DFT results

Crystal; Case; Method; Remark; Result
Ru at the Σ3 STGB (boundary plane (111), tilt axis [11̄0]) in bcc Mo; substituting for Mo, 1.45 solute atoms per nm²; PBEsol + Landauer transport; "the same calculation in r2SCAN missed its lab check on pure metals' clean boundaries; may not be converged"; "specific resistance added to the clean boundary's 0.065 fΩ m²; specific resistance 0.838 fΩ m²; mean electron reflection probability 51.2 %; Landauer conductance per area 0.6111 ×10¹⁵ S/m²"
Ti at the Σ13 (510)[001] symmetric tilt grain boundary in fcc Cu; substituting for Cu, 3.07 solute atoms per nm²; PBEsol + Landauer transport; "the same calculation in r2SCAN missed its lab check on pure metals' clean boundaries; may not be converged"; "specific resistance added to the clean boundary's 0.224 fΩ m²; specific resistance 0.335 fΩ m²; mean electron reflection probability 27.5 %; Landauer conductance per area 0.8211 ×10¹⁵ S/m²"
H at the Σ5 (210)[001] symmetric tilt grain boundary in fcc Rh; interstitial, 1.24 solute atoms per nm²; r2SCAN + Landauer transport; "this method missed its lab check on pure metals' clean boundaries; may not be converged"; "specific resistance added to the clean boundary's -0.001 fΩ m²; specific resistance 0.308 fΩ m²; mean electron reflection probability 42.0 %; Landauer conductance per area 1.366 ×10¹⁵ S/m²"
interstitial C at the asymmetric 64° grain boundary (8 -9 1 12)/(3 2 -5 -18) in hcp Ru; site ranked 2 of 106 from the most stable by a learned potential, 0.8 solute atoms per nm²; r2SCAN + Landauer transport; this method missed its lab check on pure metals' clean boundaries; "specific resistance added to the clean boundary's 0.019 fΩ m²; specific resistance 0.711 fΩ m²; mean electron reflection probability (incident from the (8 -9 1 12) grain) 54.2 %; mean electron reflection probability (incident from the (3 2 -5 -18) grain) 56.0 %; Landauer conductance per area 0.7751 ×10¹⁵ S/m²"
Ta at the Σ5 (210)[001] symmetric tilt grain boundary in fcc Ir; substituting for Ir, 1.21 solute atoms per nm²; PBEsol + Landauer transport; "the same calculation in r2SCAN missed its lab check on pure metals' clean boundaries; may not be converged"; "specific resistance added to the clean boundary's 0.073 fΩ m²; specific resistance 0.521 fΩ m²; mean electron reflection probability 51.8 %; Landauer conductance per area 0.9951 ×10¹⁵ S/m²"
F_i at the Σ3 (112)[11̄0] STGB in CsCl-type RuAl; 4.59 solute atoms per nm²; LAK + Landauer transport; "the same calculation in r2SCAN missed its lab check on pure metals' clean boundaries; may not be converged"; "specific resistance added to the clean boundary's 1 fΩ m²; specific resistance 1.70 fΩ m²; mean electron reflection probability 69.9 %; Landauer conductance per area 0.4109 ×10¹⁵ S/m²"